Q: What does r²SCAN+rVV10 give for RuO<sub>4</sub> on the pristine bixbyite Y<sub>2</sub>O<sub>3</sub> (111) surface (associative (non-dissociative) adsorption at 0.52 nm⁻²) (remark: the gap nearly closes, so it's sensitive to the cell and method)?
A: The d<sub>min</sub>(O_ads-Y_surf) is 2.41 Å and the largest Δd(Ru-O) on adsorption is 0.052 Å.